The (010) surface plane of ZrCs₂PAs (Immm, No. 71) (8.0-Å-thick slab) was studied in PET-OMat-S (machine-learned potential), where its E_surf equals 0.27 J/m^2. The (100) surface plane of AlNiCo₂ (I4/mmm, No. 139) (3.5-Å-thick slab) was studied in EAM (force field), where its E_surf equals 1.70 J/m^2. Within PBEsol, the (11-20) surface of Ga2Al3AsSb4 (R3m) (4.3 Å film) is found to have an E_surf of 0.51 J/m^2. Within optB88-vdW, the (111) surface plane of body-centered cubic columbium (12.3-Å-thick slab) (remark: doubtful: it includes the strain energy of another functional's geometry) is found to have an E_surf of 2.51 J/m^2. Experimentally, Nb (Im-3m) has a mean surface energy of 2.1 J/m² (high temperature, near melting point). The (112̄0) surface plane of wurtzite indium mononitride (P6₃mc, No. 186) (10.6-Å-thick slab) was studied in PBEsol, where its E_surf equals 1.45 J/m^2. Within PBE, the (101̄0) surface plane of TiZr₂N₃ (P3̄m1, No. 164) (5.5-Å-thick slab) (remark: doubtful: it includes the strain energy of another functional's geometry) is found to have an E_surf of 2.56 J/m^2. The (100) surface plane of t-hafnium(IV) oxide (5.3-Å-thick slab) was studied in RPBE (remark: doubtful: it includes the strain energy of another functional's geometry), where its E_surf equals 1.41 J/m^2. The (11-20) surface of CuCrS2 (R3m) (5.2 Å film) was studied in PBE (remark: doubtful: it includes the strain energy of another functional's geometry), where its E_surf equals 0.71 J/m^2. Within PET-OMat-S (machine-learned potential), the (100) surface of D022 VNi3 (I4/mmm) (3.5 Å film) is found to have an E_surf of 2.62 J/m^2. The (112̄0) surface plane of AuNiMn₂Sb₂ (R3m, No. 160) (6.4-Å-thick slab) was studied in PBE (remark: doubtful: it includes the strain energy of another functional's geometry), where its E_surf equals 0.96 J/m^2. Within PBE, the (001) surface plane of rocksalt lutetium monobismuthide (Fm3̄m, No. 225) (9.3-Å-thick slab) is found to have an E_surf of 0.50 J/m^2. The (112̄0) surface plane of InAlO₃ (R3c, No. 161) (5.2-Å-thick slab) was studied in PET-MAD-S 1.6 (machine-learned potential), where its E_surf equals 1.40 J/m^2. Within PET-OMAD-S (machine-learned potential), the (112̄0) surface plane of Zr₄CN₃ (R3̄m, No. 166) (6.5-Å-thick slab) is found to have an E_surf of 3.01 J/m^2. The (112̄0) surface plane of ordered Cd₀.₅Zn₀.₅Te (R3m, No. 160) (8.9-Å-thick slab) was studied in PBE+D3 (remark: doubtful: it includes the strain energy of another functional's geometry), where its E_surf equals 0.35 J/m^2. Within PET-OMAD-S (machine-learned potential), the (101̄0) surface plane of Nb₂TaC₃ (P3̄m1, No. 164) (8.2-Å-thick slab) is found to have an E_surf of 3.46 J/m^2. The (110) surface plane of rocksalt lutetium monoselenide (3.9-Å-thick slab) was studied in PET-OMat-S (machine-learned potential), where its E_surf equals 0.74 J/m^2. Within PET-OMat-S (machine-learned potential), the (010) surface plane of NiCoB (Ima2, No. 46) (7.5-Å-thick slab) is found to have an E_surf of 2.87 J/m^2. The (112̄0) surface plane of ordered Cd₀.₅Zn₀.₅S₀.₇₅Te₀.₂₅ (P3m1, No. 156) (8.1-Å-thick slab) was studied in PBEsol, where its E_surf equals 0.18 J/m^2. The (101̄0) surface plane of ordered CuIn₀.₅Al₀.₅O₂ (P3̄m1, No. 164) (10.6-Å-thick slab) was studied in PBEsol, where its E_surf equals 0.55 J/m^2. The (0001) surface plane of Bi₂Mg₂Ca (P3̄m1, No. 164) (15.2-Å-thick slab) was studied in PW91 (remark: doubtful: it includes the strain energy of another functional's geometry), where its E_surf equals 0.48 J/m^2. Within MACE-MPA-0 (machine-learned potential), the (112̄0) surface plane of WC-type molybdenum monophosphide (11.4-Å-thick slab) is found to have an E_surf of 2.24 J/m^2. The (110) surface plane of B1 lithium chloride (3.6-Å-thick slab) was studied in PBE (remark: doubtful: it includes the strain energy of another functional's geometry), where its E_surf equals 0.21 J/m^2. The (110) surface of zinc-blende AlP (F-43m) (11.6 Å film) was studied in r2SCAN (remark: doubtful: it includes the strain energy of another functional's geometry), where its E_surf equals 1.04 J/m^2. The (010) surface of Al5GaSb6 (Cm) (19.8 Å film) was studied in vdW-DF2 (remark: doubtful: it includes the strain energy of another functional's geometry), where its E_surf equals 0.57 J/m^2.